- [MnCl<sub>3</sub>(OH)]2− in water, tetrahedral, sextet: B3LYP-D4/C-PCM with no outer waters Mn–Cl bond length 2.422 Å, length of the Mn–O(H) bond 2.009 Å
- aqueous [MnCl(OH)(H<sub>2</sub>O)<sub>4</sub>]⁺ ion, quintet complex with an octahedral structure: B3LYP-D4/C-PCM with no outer waters Mn–Cl bond length 2.278 Å, length of the Mn–O(H) bond 1.815 Å, shortest manganese–water bond length 2.142 Å, max. manganese–water bond length r(Mn–O<sub>w</sub>) 2.149 Å